Task: estimate the DFT-HSE06 result for Pt replacing Zn in ZnInGaO$_4$ (IGZO) (space group R3m) (remark: spin-orbit coupling matters here, and is left out; less sure for a partly filled d or f shell; a charge may not be stable; the host's gap may be too narrow).
Answer: (3+/2+) CTL below the CBM 2.74 eV